DFT results

MgBa2S3 [Immm, No. 71]; v2-sregTM; calculated band gap 2.3 eV
ScIn2GaN4 [C2/m]; r2SCAN; ρ 7.157 g/cc; mean nearest-neighbor separation 2.218 Å; unit-cell parameter a 10.60 Å; b-axis length 3.203 Å; lattice parameter c 5.554 Å; lattice angle β of the conventional cell 99.75 deg
NaRb3H4Po4 [Imm2, No. 44]; LDA; volume 29 A^3/atom
Al3Ag2 [P-3m1, No. 164]; RPA@r2SCAN; formation enthalpy 0.0 eV atom⁻¹